Computed values

1. SnPt$_{3}$S$_{6}$Se$_{2}$ [P3m1], I at the Se position (site 2 of 2), 1 in 6: PBE+D3(BJ) substitution energy 0.9 eV
2. L11 PtCu [R-3m]: GGA-PBEsol (remark: doubtful) DOS near E$_{F}$ (about ±0.2 eV) 0.448 states/eV per atom
3. NbW$_{3}$S$_{8}$ [Pmm2], Te at the S position (site 3 of 4), 1 in 16: GFN1-xTB (tight binding) DOS near E$_{F}$ (about ±0.4 eV) 0.292 states/eV per atom
4. GaScN2 [R3m], (11-20) surface, 8.3 Å film: LDA (remark: doubtful: it includes the strain energy of another functional's geometry) surface energy γ 1.7 J m-2
5. Ga2SeS [P3m1]: LDA theoretical band gap E$_{g}$ 1.1 eV
6. HfPdSi [Pnma], (001) surface, 7.5 Å film: GGA-PBE electron work function 3.9 eV
7. ordered InSe$_{0.5}$S$_{0.5}$ [P6$_{3}$mc]: PBE+D3 theoretical band gap E$_{g}$ 0.5 eV
8. Ti2InN3 [P-3m1]: GGA-PBEsol a 3.068 Å, length of lattice vector c 7.663 Å, crystal density 6.716 g/cm3, average nearest-neighbor distance 2.156 Å, shortest interatomic contact 2.103 Å